Simulation summary

Compound & Space group & Case & Method & Remark & Result \\
\hline
Zr3Pd5 & P4/mmm & neutral Zr-on-Pd antisite (site 2 of 3), 32-atom cell, Zr-rich & DFT-LDA & doubtful: it includes the strain energy of another functional's geometry & defect formation energy 0.62 eV \\
hexagonal Ga3IrTa2 & P63/mmc, No. 194 & neutral Ir vacancy, 36-atom supercell, referenced to the pure elements & r2SCAN meta-GGA & - & defect formation energy 1.81 eV \\
BeCdHgTe3 & Cm & (010) surface, 6.5 Å film & HISS+SOC & - & calculated smallest direct gap 2.373 eV \\
tetragonal Ga2Au2Sr & P4/nmm, No. 129 & neutral C in an interstitial position, 30-atom supercell, referenced to the pure elements & r2SCAN meta-GGA & - & defect formation energy 2.73 eV \\
monoclinic Ti8N3O2 & C2/m, No. 12 & - & vdW-DF2 & - & density of states within about 0.4 eV of the Fermi level 0.684 states/eV per atom \\
monoclinic ordered Bi2Se0.5Te2.5 & P2/m, No. 10 & - & rev-vdW-DF2 & - & onset of strong absorption (10 per μm) 1.050 eV; reflectance at 589 nm 73.28 %; refractive index at 589 nm 4.785; refractive index at 193 nm 1.745; extinction coefficient at 193 nm 1.112 \\
orthorhombic ordered CuIn0.5Ga0.5O2 & Imm2, No. 44 & substitutional Sn impurity at the In site, on 1 of 4 sublattice sites & HSE06 hybrid DFT & - & calculated gap between filled and empty levels 0.000 eV \\
trigonal Pt2Ir & P-3m1, No. 164 & (10-10) surface plane, 21.5 Å thick film & vdW-DF-cx & - & density of states within about 0.2 eV of the Fermi level 1.502 states/eV per atom \\
cubic ReRb2Cl6 & Fm-3m, No. 225 & - & r2SCAN meta-GGA & not the ground state & largest spin moment on one atom 2.065 μB \\
rhombohedral Rh4Ru & R-3m, No. 166 & (10-11) surface plane, 4.6 Å thick film & OFR2 & - & density of states within about 0.2 eV of the Fermi level 1.835 states/eV per atom \\
trigonal ReW3S7Se & P3m1, No. 156 & substitutional F impurity at the S site (site 7 of 7), on 1 of 21 sublattice sites & r²SCAN+rVV10 & - & substitution energy 0.00 eV \\
YbCoO3 & Pnma & (100) surface, 10.8 Å film & MACE-MPA-0+D3(BJ) (machine-learned potential) & - & surface energy 1.61 J/m² \\